Crystal	Case	Method	Remark	Calculated average energy above E_v of the dopant-induced gap band in the minority-spin channel [eV]	Calculated low-energy edge of the spin-minority impurity band (IB) in the forbidden gap, measured from the VB top [eV]	Calculated upper edge of the minority-spin impurity band in the gap, measured from the valence band maximum [eV]	Occupation of the minority-spin impurity band in the band gap [%]	W contribution to the minority-spin impurity band in the band gap [%]	Fraction of the minority-spin in-gap impurity band localized on the nearest neighbors of W [%]
MgZnO2 (Pmc21) with W on 12.5% of the Zn sites (2.6×10²¹ cm⁻³)	ordered alloy, periodic array of neutral dopants, at the undoped r2SCAN lattice, site symmetry m, no spin-orbit coupling	HSE06 on r2SCAN geometries	not checked against measurements; the host is distorted throughout the cell; another form is close in energy, and other methods may prefer it; the valence band edge is ill-defined	2.22	1.69	2.38	100	2	2